Q: What does DFT-PBEsol give for CaLaIn4 [Imm2] (-2% uniaxial strain along [100])?
A: The lowest zone-center optical phonon frequency (negative if imaginary) is 35.46 1/cm.